| formula | functional | remark | result |
|---|---|---|---|
| reaction Ti(NH3)CpCl3* → Ti(NH2)CpCl3* + H* on N/Ti-terminated TiN(100) | rev-vdW-DF2 | this method missed its lab check | barrier height from the adsorbed reactant to the transition state 0.52 eV |
| the reaction C2H6* → C2H5* + H* on Ru(10-11) | rev-vdW-DF2 | this method missed its lab check | barrier height from the adsorbed reactant to the transition state 0.50 eV; transition-state energy relative to the gas-phase reactant 0.15 eV |